DFT results

Compound  Space group  Case  Method  Remark  Result
VAgGa  P4/nmm, No. 129  W(V), on 1 of 8 sublattice sites  vdW-DF-cx  -  density of states within about 0.4 eV of the Fermi level 0.484 states/eV per atom
Mg3Ni4P4  C2/m, No. 12  -  r2SCAN+rVV10  -  density of states within about 0.4 eV of the Fermi level 0.395 states/eV per atom
Zr3Ti3Sn2Si  P-62m, No. 189  Sb(Sn), doped with 25% antimony  r2SCAN  -  density of states within about 0.4 eV of the Fermi level 0.505 states/eV per atom
YSc2S3  P-3m1  neutral H interstitial, 24-atom cell  HISS  -  density of states within about 0.4 eV of the Fermi level 0.383 states/eV per atom
Fe4PdNi7  P-1, No. 2  -  r2SCAN+rVV10  -  density of states within about 0.4 eV of the Fermi level 0.778 states/eV per atom; spin polarisation near the Fermi level -64.75 %; largest spin moment on one atom 3.102 μB
ZrRh3Zn2  P-3m1, No. 164  -  r2SCAN+SOC  -  density of states within about 0.4 eV of the Fermi level 0.353 states/eV per atom
GeBiTe3  P-1  neutral F interstitial, 30-atom cell  SOGGA  -  density of states within about 0.4 eV of the Fermi level 0.447 states/eV per atom
HfVS4  P-3m1, No. 164  Bi(Hf), on 1 of 6 sublattice sites  LDA  -  density of states within about 0.4 eV of the Fermi level 0.506 states/eV per atom; spin polarisation near the Fermi level 62.18 %; net spin moment of the cell 6.072 μB; largest spin moment on one atom 1.195 μB
CrB-type ScSi  -  -  MS-PBEl  -  density of states within about 0.4 eV of the Fermi level 0.490 states/eV per atom
Sr2CaPd4In3  C222  -  r2SCAN+SOC  -  density of states within about 0.4 eV of the Fermi level 0.522 states/eV per atom
CsRbHgF6  P3m1  -  LDA  doubtful: the average over energy may be far from the value at the Fermi level itself, and can even change the other way  density of states within about 0.4 eV of the Fermi level 0.602 states/eV per atom
YNi5B2  Immm, No. 71  -  LDA  -  density of states within about 0.4 eV of the Fermi level 0.537 states/eV per atom